hybrid DFT (HSE06) run on amorphous gallium zinc oxide (1:2 Ga:Zn) with one O replaced by N, mean over 3 sites with 2 Ga + 1 Zn around the replaced O (remark: a learned potential made the glass; not checked against measurements, and a related check on crystals missed) finished: reaction energy of filling the O vacancy (negative if favourable) (from ½N2, charge 0 when empty and -1 when filled, Fermi level at the conduction band minimum) = -0.66 eV, reaction energy of filling the O vacancy (negative if favourable) (from ½N2, charge +2 when empty and -1 when filled, Fermi level at the conduction band minimum) = -1.78 eV